Calculated properties

crystal & system & method & remark & result \\
\hline
OH-terminated amorphous SiO$_2$ (4.1 OH nm⁻²) & etch step (*O)3SiF + H2S(g) → (*O)2SiF(SH) + *OH (H2S breaking the Si-O back bond), Si center, neighbors before reaction F (1.58 Å), O (1.60 Å), O (1.61 Å) and O (1.63 Å), scission of the 1.63 Å bond, 1.45 nm² cell & HSE06-D3(BJ)//r2SCAN+rVV10 & not checked against measurements; one patch of a glass that a learned potential made; one site of one small amorphous model; the reference surface relaxed to a lower form; the surface is metastable, as it has a lower form & reactant adsorption energy (negative if bound) -0.47 eV; energy of the product state with respect to the non-interacting reactants -0.46 eV \\
(111) surface of silicon with every outermost atom terminated by a single hydrogen atom & etch step (*Si)3Si• + CHF3(g) → (*Si)3SiF + CHF2(g) (the dangling bond taking F from CHF3), 1.15 nm² slab model & RPBE//r2SCAN+rVV10 & not checked against measurements & reactant adsorption energy (negative if bound) 0.10 eV; E$_{rxn}$ (non-interacting products minus non-interacting reactants) -0.30 eV; relative energy of the adsorbed product state (separated reactants = 0) -0.17 eV; E$_{des}$ of the gaseous product -0.14 eV \\